{"formula": "TiSi(210) slab with one Nb atom substituted at the Ti site 3.1 Å below its Si/Ti-terminated surface", "case": "axes b < c < a", "xc": "rev-vdW-DF2", "h_Nb above the clean-surface top atomic plane [Å]": -3.14, "Nb displacement from the ideal lattice site [Å]": 0.01, "Nb–Si NN distance [Å]": 2.60, "Nb–Ti NN distance [Å]": 2.97, "Bader charge on Nb [e]": 0.69, "largest atomic displacement in the host lattice [Å]": 0.05}